{"compound": "tetragonal Rb2CuAuCl6", "space_group": "I4/mmm", "method": "r2SCAN+rVV10", "average volume per atom [Å3/atom]": 25.6}
{"compound": "Na2ZrS3", "space_group": "P21/m", "method": "rev-vdW-DF2", "average volume per atom [Å3/atom]": 21.0}